{"formula": "SrCaLaBiO6", "sg": "Pc", "xc": "an optimally tuned hybrid (PBE-based, with a spin-orbit correction)", "offset of the lowest direct gap above the band gap, calculated with the optimally tuned hybrid [eV]": 0.21}
{"formula": "α-zinc pyrovanadate", "case": "start: HSE06", "xc": "G₀W₀@HSE06 with spin-orbit coupling", "computed band gap [eV]": 5.16}
{"formula": "Th3CoPd2", "sg": "P21/m", "xc": "DFT-r2SCAN", "principal plasma energy ratio ħω_p,mid/ħω_p,max": 0.84, "flat-surface solar absorptance [%]": 37, "visible light transmittance of a film 10 nm thick [%]": 20, "−Re(ε)/Im(ε) at a wavelength of 633 nm": 0.21, "spectral reflectance at 633 nm [%]": 60, "polarised reflectance contrast ΔR at 633 nm [points]": 2}
{"formula": "YHf3N4(001) slab", "sg": "C2/m", "xc": "DFT-r2SCAN", "surface energy per unit area [J/m²]": 1.97}
{"formula": "Ti3Pd2", "sg": "I4/mmm", "xc": "DFT-r2SCAN", "formation energy [eV/atom]": -0.48}
{"formula": "ZrInAl(118) slab", "sg": "I4_1/amd", "xc": "r2SCAN+rVV10", "work function φ [eV]": 4.25}
{"formula": "Ca2Zr3O8", "sg": "C2/m", "xc": "DFT-r2SCAN", "bulk elastic modulus [GPa]": 122}
{"formula": "ordered Mg0.75Cd0.25O", "sg": "Cmmm", "case": "carriers: electrons", "xc": "a model fitted to full electron-phonon transport (PBEsol, on bands fitted to HSE06's)", "maximum n-type power factor (direction-averaged, from a model fitted to full matrix elements) [μW/(cm K²)]": 4.0}